Computed values

- wurtzite InP in P63mc: PET-OMAD-S+D3(BJ) (machine-learned potential) formation energy -0.15 eV/atom [experiment: InP (F-43m): formation enthalpy -0.46 eV/atom (298 K)]